Calculations on an isolated pair of neutral B and Cu atoms (lowest electronic state found, relative to the separate atoms) with scalar-relativistic CCSD(T) (remark: not checked against measurements) yield an energy relative to the separated atoms at R = 1.4 Å of 0.639 eV, an energy relative to the separated atoms at R = 1.5 Å of -0.795 eV and an energy relative to the separated atoms at R = 1.6 Å of -1.663 eV.
Calculations on AlBr2I(ads) → AlBr2(ads) + I(ads) on Al-terminated Al3Ta(110) with optB88-vdW//rev-vdW-DF2 (remark: this method puts whole depositions too far uphill) yield a ΔE_rxn (species adsorbed separately) of 0.28 eV.
With HSE06 ΔSCF on r2SCAN+rVV10 geometries, we obtain for a surface O atom (bonded to H and Si, and to Al of the adsorbate; level with the adsorbate-free surface's top heavy atom) beside the adsorbed product of the step O-AlMe(OiPr)* + H2O → O-Al(OH)(OiPr)* + CH4 (earlier: AlMe2(OiPr) monomer binds at O-H and loses Me as CH4) on α-cristobalite SiO2 (101) with silanol number αOH = 4.9 nm⁻² (single silanols) (coverage 0.61 × 10¹⁴ cm⁻²) (remark: its lab check passed, but had no case like this; the product may have lower forms) an O 1s binding energy (referenced to the vacuum level of the adsorbate-free surface, calibrated to one measured line) of 540.15 eV and an EB(O 1s) − EB(substrate O 1s) of 2.20 eV.
With HSE06-D3(BJ)//r2SCAN+rVV10, we obtain for MoO2Cl2 adsorbed on a full inhibitor layer of butyl(dimethylamino)dimethylsilane (bound by SiMe2(nBu)(NMe2) + H* → SiC6H15* + C2H7N; 2.7 per nm²), less one molecule per cell, on amorphous Al2O3 with 7.2 OH/nm² (1.11 nm² supercell) (remark: not checked against measurements; includes a rearrangement of the surface; one patch of a glass that a learned potential made; the reference layer relaxed to a lower form; the slab has a lower form) a ΔE_ads for the molecularly adsorbed state (negative = stable) of -1.15 eV.
Calculations on decomposition of surface-bound Ru(cyclo-C(CH2CH3)CCHCHCH) to adsorbed Ru and adsorbed cyclo-C(CH2CH3)CCHCHCH on ruthenium (10-15) with harmonic transition-state theory on RPBE//rev-vdW-DF2 (remark: no saddle, and the path may rise further) yield a lg(k_fwd/s⁻¹) at 200 °C of 7.5, a lg(k_fwd/s⁻¹) at 300 °C of 8.5, a lg(k_fwd/s⁻¹) at 400 °C of 9.2 and a lg(k_rev/s⁻¹) at 300 °C, site-normalised, unit coverages of 10.8.
Calculations on a silicon-site vacancy adjacent to a fluorine substitutional on carbon in 4H-SiC (on the hexagonal site of Si and the quasi-cubic site of C, magnetic moment 1 μB at charge -2 and 0 μB at charge -3, metastable configuration at charge -3) with r²SCAN (remark: such values missed their lab check) yield a luminescence band width at 0 K for capture of a hole by the defect with charge -3 of 0.31 eV.
Calculations on CoCp2 adsorbed on bare NiAl(110) (molecular adsorption, coverage 1.08 nm⁻²) with r2SCAN+rVV10 (remark: this method missed its lab check) yield a ΔE_ads (negative means binding) of -1.03 eV.
With r²SCAN, we obtain for a tantalum substitutional on tin adjacent to a nitrogen substitutional on oxygen in rutile SnO2 (P42/mnm, No. 136) (q = 0) (remark: such values missed their lab check, which had only other elements) an initial-state shift in Sn 3d core-electron binding energy (ΔCEBE) from its perfect-crystal value, for a single atom 2.5 Å from the defect center of 0.01 eV, an initial-state shift in Sn 3d core-electron binding energy (ΔCEBE) from its perfect-crystal value, for a single atom 2.8 Å from the defect center of -0.19 eV and an initial-state shift in Sn 3d core-electron binding energy (ΔCEBE) from its perfect-crystal value, for a single atom 4.1 Å from the defect center of 0.09 eV.
With RPBE//rev-vdW-DF2, we obtain for CH3CH2CH2 adsorbed on Si-terminated IrSi(011) (axes b < a < c) (remark: the same calculation in rev-vdW-DF2 missed its lab check) a formation energy referenced to gas-phase CH4 and H2 of 1.83 eV.
Calculations on gaseous SiH3(NCO)⁺ (doublet, cation of: (isocyanato)silane) with ωB97X-D3(BJ) yield a widest H–Si–N angle of 106 degrees.
With CCSD(T) with measured sublimation enthalpies, we obtain for the reaction Rh(CH2CHCHCH2)Cp(g) + 5/11 (CH3)3CNH2(g) → Rh(s) + 57/22 CH2CHCHCH2(g) + 5/11 HCN(g) an enthalpy change of the reaction at 298 K of 1.61 eV.
Calculations on LiCaGe2 (Pnma, No. 62) (r2SCAN-optimized geometry with lattice parameters b < a < c) with LAK + Boltzmann transport with a constant relaxation time (remark: the same calculation in r2SCAN missed its lab check on Hall coefficients for a constant mean free path; so anisotropic that a polycrystal's value can lie far from the mean) yield an ordinary Hall coefficient for B ∥ a and ωcτ ≪ 1 at 295 K (RH < 0 for electrons) of 5.05 ×10⁻¹⁰ m³/C, an ordinary low-field Hall coefficient RH for B ∥ b at 295 K (negative for electrons) of 15.9 ×10⁻¹⁰ m³/C, a low-field ordinary Hall coefficient RH at 295 K for B ∥ c of 5.53 ×10⁻¹⁰ m³/C and an ordinary ⟨RH⟩ (295 K, B → 0, orientation average) of 8.82 ×10⁻¹⁰ m³/C.